DFT results

We ran r2SCAN+U on rhodonite (MnO<sub>3</sub>Si) [P-1] and found that its lowest E<sub>f</sub> (antisite pair) is 1.22 eV.